[MS1] Pt2Nb3Ti4, thin (10-10)-oriented layer, about 8 Å thick (on the ordered crystal's own axes): vacuum work function = 3.84 eV
[r²SCAN] InKBr3 [P-3]: computed largest spacing between adjacent energy levels near the Fermi level = 2.840 eV, computed HOMO-LUMO energy gap ΔEHL = 2.840 eV